α-Al2O3 [R-3c], Cl on O's site next to interstitial H, charge +2, C1 symmetry, local vibrational mode: the 2nd highest of 3, a bend or wag of H across its bond to O | PBEsol at r2SCAN's lattice | harmonic frequency: 1239 cm^-1
4H-CSi [P6_3mc], interstitial C adjacent to a C-on-Si antisite defect, 4H polytype, charge +2, Cs symmetry, local vibrational mode: the highest of 5, shared by the defect's C and C | PBEsol at r2SCAN's lattice | harmonic frequency: 1409 cm^-1
β-Si3N4(0001) surface terminated with 6.0 NH2 and 6.0 NH per nm², band of the antisymmetric N-H stretch of weakly hydrogen-bonded NH2 bonded to Si (one mode per cell) at the reacting site after the step N-H* + SiMe2(NMe2)2 → N-SiMe2(NMe2)* + HNMe2, cell area 1.5 nm² | rev-vdW-DF2 (remark: such values missed their lab check in r2SCAN+rVV10; the product may have lower forms) | harmonic vibrational frequency: 3509 cm^-1
hydroxylated (101) face of α-cristobalite SiO2 with 4.9 OH nm⁻² present as single silanols, band of the bend of CH bonded to two C (mixed with the C-C stretch of CH bonded to two C; the highest in wavenumber of 7 such; one mode per cell) at the reacting site after the step O-H* + SiPh(OMe)3 → O-SiPh(OMe)2* + MeOH, cell area 1.6 nm² | rev-vdW-DF2 (remark: such values missed their lab check in r2SCAN+rVV10; the product may have lower forms) | harmonic vibrational frequency: 1421 cm^-1
indium gallium zinc oxide (InGaZnO4) [P2/m], substitutional N impurity at the O site adjacent to a substitutional F impurity at the O site, Ga and Zn ordered in rows, charge 0, C1 symmetry, local vibrational mode: the only one | PBEsol at r2SCAN's lattice (remark: its lab check passed, but had no case like this) | harmonic frequency: 728 cm^-1
Si(111), with one H on each top Si atom, band of the torsion of CH3 bonded to N (mixed with the torsion of CH3 bonded to C; Hf-N stretch of N bonded to two C and Hf; one mode per cell) at the reacting site after the step Si-H* + Hf(NEtMe)4 → Si-Hf(NEtMe)3* + HNEtMe, 1.2 nm² cell | rev-vdW-DF2 (remark: the product may have lower forms) | harmonic vibrational frequency: 293 cm^-1
wurtzite ZnO [P63mc], Si on Zn's site, charge +2, C3v symmetry, local vibrational mode: the 2nd highest of 3, mainly a stretch of O-Si | RPBE at r2SCAN's lattice (remark: its lab check passed, but had no case like this) | harmonic frequency: 817 cm^-1
zinc-blende SiGe [F-43m], interstitial H, an ordered alloy, charge -1, C3v symmetry, local vibrational mode: the 3rd highest of 3, mostly of atoms other than the defect's H, 2-fold degenerate | PBEsol at r2SCAN's lattice | harmonic frequency calculated in the 64-atom host supercell with one k-point: 413 cm^-1
hydroxylated (-111) face of monoclinic-phase HfO2 with singly coordinated OH at 2.3 nm⁻² and bridging OH at 2.3 nm⁻², band of the C-N stretch of NH bonded to C and Hf (mixed with the bend of CH bonded to two C; one mode per cell) at the reacting site after the step OH* + aniline → NHPh* + H2O, cell area 1.3 nm² | r2SCAN+rVV10 (remark: such values missed their lab check in r2SCAN+rVV10; the product may have lower forms) | harmonic vibrational frequency: 1279 cm^-1 | harmonic frequency with H replaced by D: 1216 cm^-1
monoclinic O2Zr [P2_1/c], substitutional Si impurity at the Zr site adjacent to a substitutional C impurity at the O site, charge +4, at a 3-fold site of O, C1 symmetry, local vibrational mode: the 2nd highest of 3, mainly a stretch of O-C | HSE06 at r2SCAN's lattice (remark: its lab check passed, but had no case like this) | harmonic frequency: 1409 cm^-1
Ge(111) with 100% of its topmost atoms present as Ge–H (one H each), band of the symmetric Hf-Cl stretch of Cl bonded to Hf (one mode per cell) at the reacting site after the step Ge-H* + HfCl4 → Ge-HfCl3* + HCl, cell area 1.2 nm² | r2SCAN+rVV10 (remark: the product may have lower forms) | harmonic vibrational frequency: 385 cm^-1
alpha-GaN, interstitial H adjacent to a substitutional Sn impurity at the Ga site, charge 0, Cs symmetry, local vibrational mode: the 2nd highest of 3 | PBEsol at r2SCAN's lattice | harmonic frequency calculated in the 72-atom host supercell with one k-point: 1261 cm^-1
gaseous AlI3⁻, doublet, anion of: aluminium triiodide | ωB97X-D3(BJ) | harmonic vibrational frequency of mode 1 of 6 (ascending order): 54 cm^-1 | harmonic vibrational frequency of mode 2 of 6 (ascending order): 55 cm^-1 | harmonic vibrational frequency of mode 3 of 6 (ascending order): 89 cm^-1 | harmonic vibrational frequency of mode 4 of 6 (ascending order): 257 cm^-1 | harmonic vibrational frequency of mode 5 of 6 (ascending order): 333 cm^-1 | harmonic vibrational frequency of mode 6 of 6 (ascending order): 333 cm^-1
O4SiZr [I4_1/amd], interstitial H adjacent to an O-site vacancy, charge -1, C1 symmetry, local vibrational mode: the 2nd highest of 2 | PBEsol at r2SCAN's lattice (remark: may lie within the host's longitudinal optical band) | harmonic frequency: 1080 cm^-1
bixbyite In2O3, interstitial O adjacent to interstitial O, charge 0, C1 symmetry, local vibrational mode: the highest of 2, mainly a stretch of O-O | RPBE at r2SCAN's lattice (remark: its lab check passed, but had no case like this) | harmonic frequency: 891 cm^-1
gaseous SiFBrI⁻, singlet, anion of: bromofluoroiodosilyl radical | ωB97X-D3(BJ) | harmonic vibrational frequency of mode 1 of 6 (ascending order): 81 cm^-1 | harmonic vibrational frequency of mode 2 of 6 (ascending order): 160 cm^-1 | harmonic vibrational frequency of mode 3 of 6 (ascending order): 202 cm^-1 | harmonic vibrational frequency of mode 4 of 6 (ascending order): 302 cm^-1 | harmonic vibrational frequency of mode 5 of 6 (ascending order): 353 cm^-1 | harmonic vibrational frequency of mode 6 of 6 (ascending order): 756 cm^-1